Simulation summary

compound	symmetry	theory	result
Sc2MgRh4Zn	R-3m, #166	r2SCAN	imaginary part of the interband dielectric function at 0.5 eV 30; imaginary part of the interband dielectric function at 0.75 eV 59; imaginary part of the interband dielectric function at 1 eV 21; imaginary part of the interband dielectric function at 1.25 eV 19; imaginary part of the interband dielectric function at 1.5 eV 22; imaginary part of the interband dielectric function at 2 eV 13
Zr4SnGeC2	P-6m2, #187	r2SCAN	imaginary part of the interband dielectric function at 3 eV 14; imaginary part of the interband dielectric function at 5 eV 9.6
CaYIr	C2/m, #12	r2SCAN	imaginary part of the interband dielectric function at 0.5 eV 29; imaginary part of the interband dielectric function at 0.75 eV 28; imaginary part of the interband dielectric function at 1 eV 22; imaginary part of the interband dielectric function at 1.25 eV 20; imaginary part of the interband dielectric function at 1.5 eV 19; imaginary part of the interband dielectric function at 2 eV 16
Ti3Pd2Al3	Immm, #71	r2SCAN	imaginary part of the interband dielectric function at 0.5 eV 66; imaginary part of the interband dielectric function at 0.75 eV 51; imaginary part of the interband dielectric function at 1 eV 38; imaginary part of the interband dielectric function at 1.25 eV 31; imaginary part of the interband dielectric function at 1.5 eV 30; imaginary part of the interband dielectric function at 2 eV 22
Ag4Au4Bi	I4/mmm	r2SCAN	imaginary part of the interband dielectric function at 3 eV 7.3; imaginary part of the interband dielectric function at 5 eV 4.6
SrRh12B6	R-3m, #166	r2SCAN	imaginary part of the interband dielectric function at 0.5 eV 88; imaginary part of the interband dielectric function at 0.75 eV 53; imaginary part of the interband dielectric function at 1 eV 39; imaginary part of the interband dielectric function at 1.25 eV 33; imaginary part of the interband dielectric function at 1.5 eV 31; imaginary part of the interband dielectric function at 2 eV 21
Ba3In2SnBi6	P-3m1, #164	r²SCAN+rVV10	imaginary part of the interband dielectric function at 3 eV 9.3; imaginary part of the interband dielectric function at 5 eV 5.0
Ba5Ga5Si	P-6m2, #187	r2SCAN	imaginary part of the interband dielectric function at 3 eV 16; imaginary part of the interband dielectric function at 5 eV 4.1
HfPdPtGa	F-43m, #216	r2SCAN	imaginary part of the interband dielectric function at 0.5 eV 49; imaginary part of the interband dielectric function at 0.75 eV 32; imaginary part of the interband dielectric function at 1 eV 44; imaginary part of the interband dielectric function at 1.25 eV 32; imaginary part of the interband dielectric function at 1.5 eV 17; imaginary part of the interband dielectric function at 2 eV 7.8
Mg2ZrRh4Sn	P4/mmm, #123	r2SCAN	imaginary part of the interband dielectric function at 3 eV 13; imaginary part of the interband dielectric function at 5 eV 11
BaAuAs	P6_3/mmc, #194	r²SCAN+rVV10	imaginary part of the interband dielectric function at 3 eV 9.1; imaginary part of the interband dielectric function at 5 eV 7.7
TaPt9Ga2	P4/mmm	r2SCAN	imaginary part of the interband dielectric function at 0.5 eV 19; imaginary part of the interband dielectric function at 0.75 eV 20; imaginary part of the interband dielectric function at 1 eV 28; imaginary part of the interband dielectric function at 1.25 eV 33; imaginary part of the interband dielectric function at 1.5 eV 35; imaginary part of the interband dielectric function at 2 eV 35
Th6Mn23-type Yb6Fe23	Fm-3m	r2SCAN	imaginary part of the interband dielectric function at 0.5 eV 99; imaginary part of the interband dielectric function at 0.75 eV 50; imaginary part of the interband dielectric function at 1 eV 41; imaginary part of the interband dielectric function at 1.25 eV 29; imaginary part of the interband dielectric function at 1.5 eV 23; imaginary part of the interband dielectric function at 2 eV 18
BaY4Zn5	P4/mmm, #123	r2SCAN	imaginary part of the interband dielectric function at 3 eV 12; imaginary part of the interband dielectric function at 5 eV 4.7
Sc5Ru4Zn	P4/mmm, #123	r2SCAN	imaginary part of the interband dielectric function at 3 eV 13; imaginary part of the interband dielectric function at 5 eV 13
Mo5Cr3	Cmmm, #65	r2SCAN	imaginary part of the interband dielectric function at 0.5 eV 43; imaginary part of the interband dielectric function at 0.75 eV 37; imaginary part of the interband dielectric function at 1 eV 32; imaginary part of the interband dielectric function at 1.25 eV 43; imaginary part of the interband dielectric function at 1.5 eV 49; imaginary part of the interband dielectric function at 2 eV 33